According to SevenNet-l3i5 (machine-learned potential), Ta3W2Co intermetallic [P4/mmm] has a bulk modulus of 247 GPa. According to DFT-PBEsol, Y3NbRu4 intermetallic [P4/mmm] has a bulk modulus of 150 GPa.